Calculations on the transition structure for formation of RuH(O)F3 and Al(CH3)2F via gas-phase ligand exchange of RuOF4 with AlH(CH3)2 (singlet-state reaction) with ωB97X-D3(BJ) yield a length of the developing aluminum–fluorine bond of 2.07 angstrom and a MBO(Al···F) for the bond being formed of 0.23.
Calculations on the gas-phase proton-transfer reaction AlF3 + CH3CH2OH → Al(CH3CH2O)F2 + HF with ωB97X-D3(BJ) yield a r(Al–F) of the reacting bond in the first reactant of 1.64 angstrom, a first-reactant Mayer bond order for the Al–F bond that undergoes reaction of 1.15, a Hirshfeld charge of Al in the first reactant of 0.86 e, a d(H–O) of the reacting bond in the second reactant of 0.96 angstrom and a MBO of the reacting H–O bond in reactant 2 of 0.98.
With ωB97X-D3(BJ), we obtain for the precursor complex in the gas-phase ligand metathesis of MoHF5 with AlH3 giving MoH2F4 and AlH2F (spin multiplicity 1) a separation of the aluminum and fluorine atoms between which the reaction forms a bond of 2.06 angstrom and a MBO(Al–F) for the bond formed during the reaction of 0.23.